Formula, System, Method, Remark, E(TS) − E(free molecule) − E(empty glass) [eV]
amorphous phase of CaMgSi2O6, "reaction Mg-O + H2O → Mg-OH + H-O of one molecule with one Mg-O bond, at one 2.02 Å bond picked for a low transition state and for a low product, with the attacked Mg bonded to 5 O, and the leaving O to 1 Si, 1 Mg and 1 Ca at angles of 88° and 118° to the bond", r²SCAN+rVV10, "barely checked against measurements; a learned potential made the glass; other bonds change too; probably about 0.2 eV too low, to judge by coupled cluster on molecules; the search is unsure in glasses with a metal; the attacked bond doesn't fully break; includes a lasting rearrangement of the glass", -0.96